First-principles data

With r²SCAN+rVV10, we obtain for Sr<sub>5</sub>As<sub>2</sub>OSe (space group Cmc2<sub>1</sub>, No. 36) a mean on site force constant (Sr) of 84 N/m, a mean on site force constant (As) of 68 N/m, a mean on site force constant (O) of 109 N/m and a mean on site force constant (Se) of 83 N/m. With r2SCAN, we obtain for wurtzite AlN (space group P6<sub>3</sub>mc, No. 186) (evaluated at temperature T = 600 K) a median free path (heat carriers) of 73 nm, a median speed (heat carriers) of 6.0 km/s and a median lifetime (heat carriers) of 10 ps. Calculations on BaNb<sub>2</sub>O<sub>6</sub> (space group C2/m, No. 12) (evaluated at temperature T = 600 K) with r2SCAN yield a median free path (heat carriers) of 2.7 nm, a median speed (heat carriers) of 2.7 km/s and a median lifetime (heat carriers) of 1.2 ps. With r2SCAN, we obtain for SrLaTa<sub>2</sub>O<sub>3</sub>N<sub>3</sub> (space group P1, No. 1) (remark: signs depend on the cell's orientation) a piezoelectric strain coefficient (d11) of 9.4 pC/N, a piezoelectric strain coefficient (d12) of 4.9 pC/N, a piezoelectric strain coefficient (d13) of -22.0 pC/N, a piezoelectric strain coefficient (d14) of 5.9 pC/N, a piezoelectric strain coefficient (d15) of 17.1 pC/N and a piezoelectric strain coefficient (d16) of 15.2 pC/N.